First-principles data

rubidium magnesium thallium fluoride RbMgTlF4 (I4mm) by mBEEF → hole mass (harmonic mean over directions) 1.283 m_e
γ-sodium aluminate by DFT (r2SCAN) → volume 12.4 Å³/atom
ordered Sn0.25Si0.75 (P3m1) by evGW@r2SCAN → calculated smallest direct gap 0.850 eV
niobium diboride (NbB2) (R-3m) by DFT (r2SCAN) → density 6.001 g/cm³, mean distance to the nearest neighbour 1.998 Å, lattice constant a 3.014 Å, lattice constant c 12.09 Å, mean distance from the Nb site to its 8 nearest neighbours 2.411 Å; vs lab value: NbB2 (hexagonal, P6/mmm): density = 6.97 g/cm³
HfTiO4 (I41md), +1.2% uniaxial strain along [001] by hybrid DFT (HSE06) → lowest optical phonon at the zone centre (negative if imaginary) -40.66 cm⁻¹
GaBP2 (P-4m2), +0.8% strain applied along the [100] axis by PBEsol on HSE06 bands + SOC (remark: doubtful) → electron mobility at 300 K (along the stress) 937.6 cm²/(V s), hole mobility at 300 K (mean over directions) 781.4 cm²/(V s), hole mobility at 300 K (along the stress) 166.7 cm²/(V s), hole mobility at 300 K (across the stress, on average) 1089 cm²/(V s)
HfSnS4 (P3m1), -0.75% biaxial strain in the (0001) plane by HSE06+D3(BJ) → calculated band gap 1.96 eV
Ba2SrAs2O8 (R-3m) by hybrid DFT (HSE06) → calculated band gap 6.26 eV
Mg3Pt2Au intermetallic (P4/mmm) by DFT (r2SCAN) → density of states within about 0.4 eV of the Fermi level 0.240 states/eV per atom
Lu2AsTe (R-3m) by hybrid DFT (HSE06) (remark: without LO-TO splitting) → top optical phonon 203 cm-1
SrMg4AsP7 (P1) by DFT (r2SCAN) → calculated band gap 1.12 eV
CoAl4As4Se (R3m) by PET-OMat-S (machine-learned potential) → elastic constant C44 25.58 GPa, Poisson's ratio (Hill average) 0.281, longitudinal speed of sound in a polycrystal 5.106 km/s, transverse speed of sound in a polycrystal 2.819 km/s, elastic Debye temperature 328.6 K
hexagonal tricobalt nitride by PBEsol+SOC → density of states within about 0.2 eV of the Fermi level 1.241 states/eV per atom, largest spin moment on one atom 0.916 μB, largest orbital moment on one atom, in size 0.032 μB
cobalt gallium selenide CoGa2Se4 (I-42m), +1.5% biaxial strain parallel to (001) by hybrid DFT (HSE06) → volume 24.6 Å³/atom
Zr2TiCu (P4/mmm) by DFT-PBEsol → elastic constant C13 102.2 GPa, elastic constant C33 153.6 GPa, elastic constant C44 67.83 GPa, Drude plasma energy (mean over directions) 3.723 eV, Drude plasma energy (in the basal plane) 4.066 eV, Drude plasma energy (along c) 2.919 eV
L12 CrPd3 (Pm-3m) by DFT (r2SCAN) (remark: not the ground state) → lowest optical phonon at the zone centre (negative if imaginary) 140.5 cm⁻¹
strontium nickel silicide SrNi2Si2 (I4/mmm) by HSE03 → volume 16.7 Å³/atom
cobalt platinum silicide CoPtSi4 (P4/mmm), under 6 GPa pressure by DFT-PBEsol → resistivity times mean free path, ρλ (along c) 17.48 10⁻¹⁶ Ω m²
Sr2Ca (R-3m) by DFT (r2SCAN) → energy of formation 0.03 eV/atom
stannite-type Cu2ZnGeTe4, -3% strain applied along the [110] axis by MACE-MPA-0 (machine-learned potential) → lowest optical phonon at the zone centre (negative if imaginary) 48.87 cm⁻¹
In4AlP4As (Imm2), +3% biaxial strain parallel to (010) by DFT (r2SCAN) (remark: without LO-TO splitting) → top optical phonon 379 cm-1
lithium barium calcium phosphide Li2BaCaP2 (P-3m1) by optB88-vdW (remark: without LO-TO splitting) → top optical phonon 425 cm-1
PdPt5Fe2 intermetallic (I4/mmm) by DFT (r2SCAN) (remark: not the ground state) → net moment 1.18 μB/atom
TiCuIn intermetallic (P6_3/mmc) by DFT-PBEsol → density of states within about 0.2 eV of the Fermi level 0.907 states/eV per atom, shear modulus (Hill average) 59.53 GPa, Young's modulus (Hill average) 153.4 GPa, Poisson's ratio (Hill average) 0.289, longitudinal speed of sound in a polycrystal 5.085 km/s, transverse speed of sound in a polycrystal 2.772 km/s
SrTi2N3 (Immm) by PBEsol+DMFT → largest lasting moment of a d shell in the paramagnet 0.096 μB, largest instantaneous moment of a d shell 1.383 μB, mass enhancement of the quasiparticles 1.145
silver scandium indium selenide Ag3ScIn2Se6 (C2/m) by DFT (r2SCAN) → hole mass (harmonic mean over directions) 0.761 m_e, energy of mixing from AgScSe2 and AgInSe2 in the R-3m structure 16.54 meV/atom
scandium indium nitride Sc6InN7 (I4/mmm) by hybrid DFT (HSE06) → energy of formation -1.74 eV/atom
Cu2Al3 intermetallic (I4/mmm) by r2SCAN+SOC → density of states within about 0.2 eV of the Fermi level 0.328 states/eV per atom
Mn8B3C (P422) by DFT-PBEsol (remark: doubtful: the cell and its end members may not have kept one structure) → energy of mixing from Mn2B and Mn2C in the I4/mcm structure 4.828 meV/atom
copper zirconium arsenide Cu2ZrAs2 (P-3m1) by DFT (r2SCAN) → volume 17.1 Å³/atom
Ga5AlSb6 (P3m1) by DFT (LDA) → energy of formation -0.12 eV/atom
strontium stannate (SrSnO3) (Cmcm) by DFT-PBEsol → energy of formation -2.27 eV/atom